DFT results

| compound | case | method | remark | deformation energy of the substrate [eV] | adsorbate strain energy (distortion/interaction analysis) [eV] | interaction energy of the deformed adsorbate and surface [eV] | nonlocal dispersion contribution to the adsorption energy [eV] |
|---|---|---|---|---|---|---|---|
| AlMe3 adsorbed on GaN(0001), with NH2 on three in four of the top Ga atoms and NH3 on the rest | molecularly adsorbed at 0.95 per nm² | r2SCAN+rVV10 | the slab has an unscreened polarization field | 0.41 | 0.56 | -2.12 | -0.36 |